Simulation summary

Task: estimate the B3LYP-D4/C-PCM result for the second transition state in the aqueous cleavage of the Si-C bond of SiF3-C≡CH (a cluster model of a low-k film, as made or after a plasma) by acid hydrolysis with H3O⁺ (3 further explicit waters, etchant at 1 mol/L, associative path; at this point: Si-C breaks and H transfer).
Answer: Si-C distance (bond to the leaving group) 2.081 Å and magnitude of the imaginary frequency 578 cm-1

Q: What does ωB97X-D3(BJ) give for the transition state of the gas-phase reaction Ru(C2H5)Cp(CO)2 + Si(OH)3(Si(OH)3) → Ru(Si(OH)3)Cp(CO)2 + Si(OH)3(CH2CH3) (singlet path; second reactant: a molecular model of an oxygen vacancy, which is an Si-Si bond; surface modeled: silica)?
A: The Si-C distance (forming bond) is 1.91 Å and the Si-C Mayer bond order (forming bond) is 0.95.

Task: estimate the ωB97X-D3(BJ) result for the product complex of the gas-phase ligand exchange Ni(CH2CHCH2)Cp + SiCl(CH3)3 → NiCpCl + Si(CH2CHCH2)(CH3)3 (singlet).
Answer: Si-C distance (bond that the reaction forms) 1.89 Å and Si-C Mayer bond order (bond that the reaction forms) 1.02

Task: estimate the B3LYP-D4/C-PCM result for the first transition state in the aqueous cleavage of the Si-C bond of SiF3-CH3 (a cluster model of a low-k organosilicate) by water (1 further explicit water, in pure water, associative path; at this point: Si-O forms) (remark: a structure keeps a stray imaginary mode).
Answer: Si-C distance (bond to the leaving group) 1.838 Å, magnitude of the imaginary frequency 119 cm-1, Si-O distance (forming bond) 2.268 Å and angle between the forming bond and the bond to the leaving group 83 degrees